First-principles data

| Formula | Symmetry | Case | Method | Remark | Result |
|---|---|---|---|---|---|
| La3AuS6 | P-1 | -1.2% biaxial strain in the (001) plane | DFT-PBEsol | - | frequency of the lowest Γ-point optical mode (negative values denote imaginary frequencies) 30.82 1/cm |
| rhombohedral intermetallic Ca2PdZn3 | R-3m, No. 166 | - | DFT-PBEsol | - | electrical resistivity at 300 K 14.7 micro-ohm cm |
| cubic dimagnesium carbide | Fm-3m, No. 225 | +3% biaxial strain in the (001) plane, other dimensions held | DFT-PBEsol | doubtful | one-third of the trace of the high-frequency dielectric tensor 9.554; long-wavelength index of refraction (isotropic average) 3.091 |
| YPdAs | F-43m | on the lattice of YPdSb | DFT-PBEsol | without LO-TO splitting | highest phonon wavenumber at q = 0 (without LO–TO splitting) 154 1/cm |
| trigonal cesium silver hafnium fluoride (CsAgHfF6) | P312, No. 149 | +2.25% shear strain between [1-100] and [11-20] | DFT-HSE06 | - | calculated smallest valence-to-conduction band gap at the same k-point 5.454 eV; elastic strain energy 0.199 meV/atom; shear stress component 0.122 GPa |
| BaCd2O3 | P-3m1 | - | DFT-PBEsol | - | shear modulus (VRH average) 32.75 GPa; Hill-averaged Young's modulus 89.62 GPa; elastic constant C11 158.2 GPa; elastic constant C12 101.8 GPa; elastic constant C13 84.40 GPa |
| monoclinic CaSbO2Cl | P21/m, No. 11 | -2% biaxial strain in the (001) plane | evGW@r²SCAN | - | calculated smallest valence-to-conduction band gap at the same k-point 6.101 eV |
| SnTaNbS6 | Cm | - | DFT-r2SCAN | - | avg. NN distance (S) 2.332 Å |
| orthorhombic AgSbO2 | Pnma, No. 62 | - | DD-r²SCANH | - | calculated smallest valence-to-conduction band gap at the same k-point 2.507 eV |
| trigonal magnesium lanthanum copper phosphide (MgLaCu2P2) | P-3m1, No. 164 | - | PET-OMat-S (machine-learned potential) | - | volume 17.4 Å^3/atom |
| trigonal barium iridium rhodium oxide (BaIrRhO6) | P312, No. 149 | +1% uniaxial strain along [0001] | DFT-HSE06 | doubtful | calculated smallest valence-to-conduction band gap at the same k-point 0.725 eV |
| orthorhombic ZnHg3SSe2Te | Pmm2, No. 25 | - | Stillinger-Weber (force field) | - | shear modulus (VRH average) 20.51 GPa; Hill-averaged Young's modulus 55.09 GPa; frequency of the highest optical mode at Γ in the computed cell 411.6 1/cm; formation energy referenced to the Pmm2 phases of Hg4SSe2Te and Zn4SSe2Te 5.374 meV/atom; isotropic Poisson ratio (VRH) 0.343; polycrystalline P-wave velocity 3.370 km s⁻¹ |